At the VASP (PBEsol with hybrid band edges) level, the 4H polytype of SiC containing 10^20.23 Al dopant atoms/cm³ after growth at 2200 °C with anion share 1 shows a log10 of the free hole concentration p in cm⁻³ of 17.87, a base-10 logarithm of the compensating charge per cubic centimeter of 17.94 and a dopant chemical potential relative to saturation of -0.101 eV.